Calculations on CsGeBrCl2 in P3_1 with r2SCAN+rVV10 yield an ε(0) of 11.3. Calculations on BiSbS3 in R3m with r2SCAN yield an ε(0) of 119.6. Calculations on Na3Sb(AsF6)2F6 in P-3 with r2SCAN yield an ε(0) of 3.6. In experiments on Mg2TiO4 (Fd-3m), the static permittivity is 14.51 (ceramic, microwave frequency). With r2SCAN, we obtain for Mg2TiO4 in Cmmm an ε(0) of 46.3.